DFT results

BaSrCa₂Zn₂N₄ (space group No. 38)
functional: HISS
polycrystalline P-wave velocity: 5.231 km s⁻¹
transverse wave speed cT in a polycrystalline solid: 2.788 km s⁻¹
θD from the mean sound velocity: 350.1 K

ZnAlGaSiAs₄ (space group No. 82)
functional: DFT (LDA)
polycrystalline P-wave velocity: 5.394 km s⁻¹
transverse wave speed cT in a polycrystalline solid: 3.108 km s⁻¹
θD from the mean sound velocity: 369.2 K

normal spinel magnesium orthostannate
functional: DFT-PBEsol
polycrystalline P-wave velocity: 7.036 km s⁻¹
transverse wave speed cT in a polycrystalline solid: 3.703 km s⁻¹
θD from the mean sound velocity: 549.7 K
expt.: longitudinal speed of sound 6.83 km/s (spinel, polycrystal), transverse speed of sound 3.91 km/s (spinel, polycrystal)

ZrRhSb (space group F-43m)
functional: PET-MAD-S 1.6 (machine-learned potential)
polycrystalline P-wave velocity: 5.091 km s⁻¹
transverse wave speed cT in a polycrystalline solid: 2.714 km s⁻¹
θD from the mean sound velocity: 328.3 K

V₂ZnHg₃Ga₂ (space group No. 69)
functional: DFT-HSE06
polycrystalline P-wave velocity: 4.017 km s⁻¹
transverse wave speed cT in a polycrystalline solid: 2.090 km s⁻¹
θD from the mean sound velocity: 272.3 K

BaSrMgS₂I₂ (space group No. 107)
functional: N12
polycrystalline P-wave velocity: 3.520 km s⁻¹
transverse wave speed cT in a polycrystalline solid: 1.971 km s⁻¹
θD from the mean sound velocity: 210.3 K

RbAgAu₂Se₂ (space group No. 12)
functional: SG4
polycrystalline P-wave velocity: 1.762 km s⁻¹
transverse wave speed cT in a polycrystalline solid: 1.021 km s⁻¹
θD from the mean sound velocity: 110.0 K

TaMo₃W₂Al₂ (space group No. 107)
functional: DFT-PBEsol
polycrystalline P-wave velocity: 5.020 km s⁻¹
transverse wave speed cT in a polycrystalline solid: 2.221 km s⁻¹
θD from the mean sound velocity: 298.8 K

Ba2Pt4Cu5Au (space group Cmmm)
functional: DFT-PBEsol
polycrystalline P-wave velocity: 3.852 km s⁻¹
transverse wave speed cT in a polycrystalline solid: 1.935 km s⁻¹
θD from the mean sound velocity: 247.3 K

Ni4Cu (space group I4/mmm)
functional: DFT-PBEsol
polycrystalline P-wave velocity: 6.053 km s⁻¹
transverse wave speed cT in a polycrystalline solid: 3.188 km s⁻¹
θD from the mean sound velocity: 484.0 K

Ba₂IrBiO₆ (space group No. 2)
functional: DFT-r2SCAN
remark: doubtful
polycrystalline P-wave velocity: 4.772 km s⁻¹
transverse wave speed cT in a polycrystalline solid: 2.174 km s⁻¹
θD from the mean sound velocity: 294.0 K

K2Rh2Se3S (space group Cm)
functional: DFT-PBEsol
polycrystalline P-wave velocity: 4.442 km s⁻¹
transverse wave speed cT in a polycrystalline solid: 2.467 km s⁻¹
θD from the mean sound velocity: 292.6 K